Relaxed structures from a DFT study of Ni on In's site at the P core of the 30° Shockley partial in InP (F-43m)

They can include metastable forms and reference structures, such as a clean host or a free molecule. Learned potentials proposed many of the starting structures, and made any amorphous part.

The defect in the dipole's cell (In287NiP288, charge -2, net moment 1 μB), relaxed in r2SCAN:
576
Lattice="22.3452 -20.4671 0.9988 21.172 20.4671 -0.9253 0 0 16.707" pbc="T T T"
P 13.005 9.786 -0.405
In 27.55 7.225 -0.256
P 27.515 9.778 -0.256
In 15.431 10.628 -0.274
In 29.908 10.659 -0.342
P 17.893 6.386 -0.227
P 25.143 6.373 -0.196
In 20.31 7.226 -0.192
P 20.286 9.781 -0.206
In 22.699 10.632 -0.202
P 15.467 13.192 -0.248
P 22.704 13.185 -0.161
In 17.893 14.043 -0.17
In 25.112 14.05 -0.194
In 25.216 3.818 -0.136
P 17.969 16.6 -0.076
P 25.141 16.593 -0.11
In 20.398 17.47 -0.053
In 15.82 0.439 0.04
In 22.933 0.41 0.023
In 27.995 -2.984 0.235
P 13.486 -0.468 0.155
In 13.515 -3.016 0.295
P 30.529 -7.237 0.394
P 32.975 -3.744 0.369
In 11.159 -6.506 0.5
In 32.948 -6.327 0.485
P 11.189 -3.995 0.537
P 8.734 -7.273 0.621
In 6.347 -2.925 0.744
In 35.418 -2.928 0.85
In 4.188 0.406 1.038
P 6.544 -0.421 1.111
P 42.969 -0.44 1.103
In 40.579 0.423 1.168
P 35.621 -0.394 1.28
P 4.44 2.967 1.263
In 6.938 3.676 1.429
In 35.929 3.89 1.519
P 6.941 6.294 1.456
P 35.969 6.442 1.559
In 9.351 7.179 1.631
P 9.748 -0.452 1.704
P 11.881 2.924 1.729
P 33.522 3.129 1.689
In 31.145 7.295 1.703
P 31.128 9.839 1.731
In 11.79 10.663 1.667
In 14.274 3.817 1.844
P 14.243 6.381 1.764
P 28.762 6.387 1.827
P 16.654 9.786 1.824
In 26.313 10.637 1.839
In 28.826 3.827 1.888
P 21.524 6.375 1.904
In 16.661 7.225 1.851
In 23.935 7.225 1.893
P 23.906 9.779 1.883
In 19.073 10.633 1.881
P 19.094 13.191 1.921
P 26.311 13.185 1.877
In 21.511 14.048 1.937
P 31.264 -0.455 1.978
P 19.18 2.975 1.953
P 26.427 2.968 1.957
In 21.591 3.82 1.968
P 21.571 16.601 2.031
In 23.989 17.475 2.006
P 24.172 -0.445 2.109
In 12.108 0.382 2.133
In 19.332 0.425 2.133
In 26.572 0.413 2.071
P 16.935 -0.425 2.184
P 19.537 -17.483 2.3
In 21.953 -16.628 2.256
P 22.013 -14.066 2.339
In 21.993 -6.397 2.341
P 21.924 -3.84 2.264
In 17.084 -2.977 2.299
In 24.338 -2.998 2.271
In 33.509 0.661 2.332
In 17.203 -13.191 2.399
In 24.437 -13.228 2.352
P 24.449 -10.663 2.377
P 17.2 -10.636 2.428
In 19.611 -9.795 2.378
In 26.875 -9.826 2.423
P 26.858 -7.26 2.388
P 19.58 -7.238 2.359
In 14.741 -6.39 2.449
P 14.693 -3.838 2.407
P 29.231 -3.843 2.357
In 31.652 -2.954 2.394
In 29.279 -6.403 2.462
In 9.888 -2.926 2.478
P 31.726 -10.701 2.564
In 12.369 -9.801 2.567
P 12.347 -7.254 2.609
P 34.162 -7.223 2.601
In 7.535 -6.404 2.716
In 36.597 -6.401 2.828
P 7.544 -3.879 2.77
Ni 7.863 0.401 2.774
P 36.66 -3.84 2.92
In 39.11 -3.008 3.018
P 2.979 -0.442 3.111
P 39.373 -0.457 3.238
In 0.608 0.431 3.164
In 36.984 0.375 3.351
P 8.17 2.601 3.424
P 37.101 2.961 3.572
In 10.487 3.675 3.734
P 10.585 6.285 3.729
In 34.773 7.277 3.665
In 32.38 3.989 3.806
P 32.344 6.518 3.795
In 12.986 7.199 3.832
P 13.006 9.781 3.773
In 29.924 10.673 3.832
In 27.556 7.241 3.917
P 27.525 9.795 3.918
In 15.427 10.634 3.902
P 15.456 13.2 3.929
P 15.519 2.973 3.968
P 30.035 2.967 3.963
In 17.941 3.814 4.026
In 25.216 3.822 4.037
P 17.887 6.374 3.951
P 25.152 6.379 3.979
In 20.305 7.223 3.986
P 20.29 9.782 3.97
In 22.704 10.642 3.974
P 22.725 13.199 4.013
In 17.883 14.043 4.011
In 25.136 14.079 3.974
In 30.121 0.387 4.106
P 22.814 2.968 4.063
P 17.947 16.6 4.114
P 25.22 16.631 4.058
In 20.372 17.467 4.126
P 27.73 -0.454 4.197
P 20.576 -0.439 4.207
In 15.625 0.425 4.227
In 22.969 0.416 4.188
P 23.144 -17.476 4.341
In 25.586 -16.645 4.349
In 20.711 -2.991 4.347
P 13.195 -0.427 4.349
In 18.324 -16.63 4.397
P 25.642 -14.074 4.44
In 20.804 -13.215 4.433
P 23.207 -7.249 4.438
P 25.562 -3.853 4.379
P 18.31 -3.839 4.379
In 27.981 -2.998 4.42
P 18.391 -14.065 4.475
In 28.079 -13.243 4.505
P 20.814 -10.652 4.465
P 28.096 -10.668 4.522
In 15.999 -9.793 4.527
In 23.232 -9.809 4.46
P 15.969 -7.243 4.518
In 18.371 -6.392 4.451
In 25.629 -6.412 4.464
P 32.99 -3.731 4.543
In 13.443 -2.972 4.471
P 13.598 -10.648 4.621
In 30.52 -9.809 4.631
P 30.533 -7.229 4.569
In 11.097 -6.318 4.66
In 32.952 -6.318 4.659
P 11.023 -3.735 4.659
P 6.839 -0.316 4.733
P 8.728 -7.249 4.794
In 6.449 -2.854 4.86
In 35.459 -2.97 5.021
In 4.393 0.402 5.111
In 33.595 0.655 5.131
P 42.885 -0.442 5.292
In 40.501 0.427 5.374
P 4.479 2.972 5.418
In 6.964 3.748 5.39
P 35.841 -0.47 5.484
P 6.946 6.336 5.585
In 35.955 3.898 5.678
P 35.977 6.448 5.741
In 9.363 7.189 5.776
In 11.793 10.668 5.838
P 11.836 2.886 5.913
P 33.566 3.106 5.863
P 14.229 6.356 5.944
In 31.139 7.304 5.902
P 31.126 9.845 5.912
In 14.252 3.786 6.031
In 28.814 3.832 6.03
P 28.757 6.391 6
In 16.65 7.213 6.025
P 16.65 9.777 5.996
In 26.313 10.634 6.014
P 19.187 2.975 6.126
P 26.418 2.968 6.13
In 21.597 3.82 6.143
P 21.528 6.375 6.078
In 23.938 7.225 6.066
P 23.905 9.779 6.059
In 19.071 10.628 6.055
P 19.098 13.187 6.091
P 26.301 13.184 6.055
In 21.515 14.051 6.104
In 23.999 17.492 6.142
P 31.469 -0.383 6.181
P 21.583 16.606 6.192
P 16.955 -0.433 6.274
P 24.145 -0.449 6.302
In 19.348 0.423 6.266
In 26.535 0.413 6.272
In 21.936 -16.623 6.431
P 19.518 -17.48 6.477
P 22.006 -14.061 6.516
In 24.43 -13.215 6.519
P 19.578 -7.237 6.544
In 21.991 -6.398 6.523
P 14.695 -3.852 6.526
P 21.921 -3.842 6.45
P 29.258 -3.819 6.53
In 17.085 -2.984 6.452
In 24.334 -3.001 6.453
In 17.21 -13.188 6.576
P 24.449 -10.651 6.551
P 17.202 -10.633 6.613
In 19.612 -9.794 6.559
In 26.876 -9.814 6.599
P 26.867 -7.247 6.564
In 14.746 -6.403 6.604
In 29.291 -6.385 6.637
In 31.681 -2.909 6.57
In 12.082 0.404 6.55
P 31.73 -10.694 6.737
In 12.37 -9.807 6.7
P 12.346 -7.26 6.688
P 34.161 -7.22 6.777
In 7.52 -6.404 6.888
In 9.92 -3.084 6.902
In 36.595 -6.403 7.018
P 7.509 -3.86 6.956
P 36.648 -3.844 7.128
In 7.645 0.421 7.082
In 39.089 -2.993 7.208
P 3.026 -0.418 7.165
In 0.635 0.431 7.272
P 39.312 -0.44 7.464
In 36.923 0.455 7.607
P 8.094 2.94 7.583
P 9.911 -0.616 7.719
P 37.101 3.012 7.763
In 34.761 7.29 7.841
In 10.547 3.722 7.931
P 10.575 6.313 7.904
P 13.006 9.786 7.948
In 32.366 3.907 7.954
P 32.353 6.461 7.962
In 12.988 7.208 8.007
In 29.904 10.663 8.007
P 15.552 2.976 8.142
P 30 3.001 8.129
P 17.894 6.387 8.125
In 27.549 7.224 8.097
P 20.286 9.783 8.147
P 27.513 9.779 8.095
In 15.432 10.629 8.078
P 15.468 13.192 8.105
In 30.177 0.452 8.211
P 22.81 2.965 8.244
In 17.961 3.833 8.197
In 25.216 3.818 8.218
P 25.143 6.374 8.157
In 20.311 7.227 8.161
In 22.7 10.634 8.15
P 22.703 13.188 8.19
In 17.894 14.044 8.182
In 25.11 14.048 8.152
P 25.134 16.598 8.232
P 27.783 -0.437 8.344
P 17.97 16.602 8.277
In 20.398 17.472 8.295
P 20.528 -0.434 8.392
In 15.844 0.44 8.385
In 22.933 0.41 8.377
P 23.152 -17.477 8.503
In 25.589 -16.63 8.486
In 20.693 -2.987 8.524
P 13.51 -0.478 8.486
In 18.336 -16.619 8.584
P 25.64 -14.066 8.604
In 20.808 -13.21 8.613
P 20.82 -10.649 8.643
In 23.237 -9.806 8.639
P 23.215 -7.246 8.615
In 18.357 -6.388 8.629
In 25.635 -6.404 8.64
P 18.286 -3.831 8.558
P 25.575 -3.844 8.554
In 13.536 -3.029 8.643
In 27.995 -2.984 8.589
P 18.396 -14.057 8.656
In 28.077 -13.251 8.659
P 28.096 -10.674 8.693
In 15.982 -9.789 8.706
P 15.948 -7.233 8.699
P 30.529 -7.233 8.746
P 32.976 -3.742 8.723
P 13.57 -10.62 8.799
In 30.519 -9.812 8.804
In 11.17 -6.553 8.835
In 32.949 -6.324 8.837
P 11.215 -4.042 8.842
P 8.727 -7.264 8.959
In 6.353 -2.985 9.071
In 35.419 -2.927 9.204
P 6.413 -0.426 9.171
In 4.074 0.455 9.334
P 42.971 -0.437 9.451
In 40.579 0.423 9.522
P 35.623 -0.393 9.637
P 4.414 2.996 9.603
In 6.874 3.814 9.651
P 6.924 6.378 9.781
In 35.929 3.892 9.874
P 35.969 6.444 9.915
P 9.962 -0.628 9.964
P 33.523 3.129 10.044
In 9.361 7.193 9.967
In 11.794 10.668 10.017
P 11.889 2.921 10.072
P 14.242 6.381 10.116
In 31.144 7.297 10.055
P 31.126 9.842 10.08
In 14.293 3.82 10.198
In 28.826 3.827 10.241
P 28.762 6.388 10.18
In 16.664 7.225 10.204
In 23.936 7.225 10.246
P 16.654 9.785 10.178
P 23.905 9.78 10.236
In 19.074 10.633 10.234
In 26.313 10.635 10.191
P 26.306 13.187 10.227
P 31.265 -0.454 10.332
P 19.182 2.975 10.307
P 26.427 2.968 10.31
In 21.593 3.82 10.322
P 21.525 6.376 10.257
P 19.094 13.191 10.274
In 21.511 14.048 10.29
In 26.572 0.413 10.425
P 21.571 16.604 10.382
In 23.988 17.471 10.351
P 16.937 -0.425 10.539
P 24.171 -0.446 10.463
In 12.231 0.408 10.492
In 19.336 0.424 10.488
In 21.95 -16.626 10.603
P 21.924 -3.841 10.618
In 24.338 -2.999 10.625
P 19.536 -17.482 10.653
P 22.012 -14.064 10.693
In 24.434 -13.222 10.698
P 24.448 -10.658 10.73
In 19.611 -9.795 10.733
P 26.858 -7.258 10.741
P 19.579 -7.238 10.714
In 21.993 -6.397 10.696
P 29.231 -3.842 10.711
In 17.09 -2.979 10.653
In 31.652 -2.953 10.748
In 33.511 0.661 10.687
In 17.203 -13.191 10.754
P 17.2 -10.636 10.783
In 26.873 -9.822 10.773
In 14.743 -6.397 10.802
In 29.279 -6.402 10.815
P 14.697 -3.842 10.762
In 9.956 -3.087 10.827
P 31.728 -10.691 10.916
In 12.371 -9.807 10.921
P 12.347 -7.259 10.964
P 34.164 -7.22 10.954
In 7.533 -6.419 11.065
P 7.551 -3.872 11.118
In 7.808 0.426 11.143
In 36.599 -6.399 11.181
P 36.662 -3.838 11.274
In 39.112 -3.006 11.372
P 2.986 -0.439 11.452
In 0.6 0.43 11.516
P 39.38 -0.457 11.596
In 36.988 0.376 11.707
P 8.131 2.924 11.741
P 37.103 2.962 11.926
In 34.772 7.28 12.021
In 10.587 3.713 12.105
P 10.583 6.304 12.082
P 32.343 6.52 12.147
P 13.005 9.784 12.126
In 32.38 3.991 12.159
In 12.996 7.206 12.188
In 29.924 10.672 12.183
P 15.523 2.971 12.325
P 30.036 2.968 12.317
P 17.887 6.374 12.305
P 25.152 6.379 12.332
In 20.305 7.222 12.34
In 27.556 7.241 12.27
P 20.287 9.78 12.324
P 27.524 9.795 12.271
In 15.429 10.635 12.256
In 22.702 10.636 12.329
P 15.457 13.2 12.283
In 25.13 14.057 12.333
P 22.814 2.968 12.417
In 17.946 3.814 12.381
In 25.216 3.822 12.391
P 22.718 13.193 12.367
In 17.884 14.043 12.365
P 25.194 16.613 12.412
In 22.969 0.415 12.543
In 30.122 0.387 12.459
P 17.95 16.601 12.467
In 20.376 17.467 12.482
P 27.731 -0.454 12.551
P 20.575 -0.439 12.563
In 15.64 0.424 12.591
P 23.139 -17.477 12.693
In 25.568 -16.625 12.701
P 25.563 -3.856 12.734
P 18.309 -3.839 12.736
In 20.711 -2.992 12.701
P 13.205 -0.427 12.726
In 18.327 -16.63 12.752
P 18.393 -14.065 12.83
P 25.635 -14.063 12.794
In 20.806 -13.215 12.789
P 20.815 -10.652 12.82
In 23.234 -9.811 12.817
P 23.208 -7.25 12.793
In 18.371 -6.393 12.805
In 25.63 -6.415 12.821
In 13.457 -2.976 12.829
In 27.981 -2.999 12.774
In 28.065 -13.226 12.865
P 28.094 -10.658 12.877
In 15.997 -9.793 12.882
P 15.967 -7.242 12.875
P 30.534 -7.228 12.923
P 32.991 -3.73 12.897
P 13.595 -10.643 12.981
In 30.522 -9.806 12.986
In 11.105 -6.336 13.028
In 32.953 -6.316 13.013
P 11.041 -3.751 13.048
P 8.727 -7.246 13.148
In 6.439 -2.986 13.26
In 35.46 -2.969 13.374
P 6.747 -0.436 13.362
In 4.309 0.412 13.497
In 33.595 0.655 13.485
P 42.905 -0.442 13.658
In 40.514 0.425 13.731
P 35.841 -0.469 13.838
P 4.452 2.972 13.773
In 6.899 3.792 13.849
In 35.955 3.898 14.032
P 6.937 6.364 13.95
P 35.977 6.448 14.095
In 9.366 7.192 14.147
P 33.566 3.107 14.216
In 11.793 10.669 14.195
P 11.836 2.889 14.282
P 14.227 6.358 14.3
In 31.139 7.306 14.254
P 31.125 9.848 14.265
In 14.259 3.789 14.389
In 28.814 3.833 14.384
P 21.527 6.374 14.432
P 28.757 6.393 14.353
In 16.651 7.214 14.381
In 23.938 7.223 14.42
P 16.649 9.777 14.351
P 23.905 9.777 14.413
In 19.07 10.627 14.41
In 26.312 10.63 14.37
P 19.098 13.186 14.446
P 26.302 13.179 14.414
P 31.47 -0.383 14.534
P 19.188 2.974 14.481
P 26.418 2.968 14.484
In 21.598 3.819 14.497
In 21.515 14.048 14.463
P 21.582 16.604 14.547
In 24 17.48 14.519
P 16.952 -0.433 14.641
In 19.346 0.422 14.624
In 26.536 0.413 14.625
P 24.146 -0.45 14.655
P 19.522 -17.481 14.832
In 21.94 -16.626 14.793
P 21.921 -3.842 14.804
In 17.084 -2.985 14.811
In 24.334 -3.001 14.807
P 22.009 -14.064 14.873
In 17.21 -13.187 14.93
In 24.432 -13.217 14.888
P 24.451 -10.654 14.909
In 19.612 -9.794 14.913
P 26.869 -7.254 14.922
P 19.578 -7.237 14.898
In 21.991 -6.399 14.878
P 14.693 -3.848 14.893
P 29.258 -3.821 14.884
In 31.681 -2.91 14.923
In 12.049 0.394 14.927
P 17.201 -10.633 14.967
In 26.88 -9.822 14.966
In 14.745 -6.399 14.961
In 29.291 -6.387 14.992
P 31.729 -10.693 15.092
In 12.367 -9.798 15.062
P 12.344 -7.25 15.066
P 34.161 -7.221 15.131
In 7.528 -6.423 15.262
In 9.912 -3.052 15.288
In 36.595 -6.403 15.372
P 7.52 -3.888 15.357
P 36.649 -3.844 15.481
In 39.091 -2.993 15.562
P 3.053 -0.434 15.573
In 0.657 0.426 15.649
In 7.633 0.408 15.675
P 39.315 -0.441 15.816
In 36.925 0.454 15.959
P 8.087 2.942 15.956
P 9.914 -0.601 16.127
P 37.102 3.011 16.116
In 34.76 7.29 16.195
In 10.547 3.721 16.312
In 32.366 3.907 16.307
P 10.572 6.313 16.266
P 32.352 6.461 16.314
In 12.985 7.208 16.367
P 15.549 2.977 16.499
P 29.999 3.001 16.482
In 30.177 0.452 16.564
P 22.81 2.965 16.598
In 17.956 3.832 16.551
P 20.529 -0.434 16.747
P 27.783 -0.438 16.697
P 23.157 -17.481 16.863
In 18.337 -16.62 16.938
In 25.597 -16.645 16.884
P 18.286 -3.831 16.914
P 25.576 -3.845 16.907
In 20.693 -2.987 16.878
P 18.396 -14.058 17.009
P 25.646 -14.078 16.966
In 20.808 -13.211 16.968
P 20.82 -10.65 16.997
In 23.237 -9.807 16.996
P 23.215 -7.247 16.969
In 18.356 -6.387 16.983
In 25.636 -6.405 16.995
In 28.09 -13.278 17.066
P 28.1 -10.694 17.059
In 15.982 -9.788 17.06
P 15.948 -7.232 17.055
P 13.57 -10.62 17.154
In 30.518 -9.817 17.165
